{"formula": "a-InGaZnO4 obtained at a quenching rate of 270 K ps⁻¹", "case": "Ga atom (bonded to 4 O; 3.62 Å from the defect) at an O vacancy holding one H (charge +1; as H on metal; the missing O was bonded to 2 In and 2 Ga; nearest metals Ga at 1.8 Å, In at 2.1 Å, Ga at 2.3 Å, In at 2.5 Å and In at 3.6 Å)", "xc": "r²SCAN", "remark": "such values missed their lab check; a learned potential made the glass", "⁷¹Ga NMR quadrupolar coupling parameter C_Q [MHz]": 18.6, "EFG asymmetry parameter η": 0.64}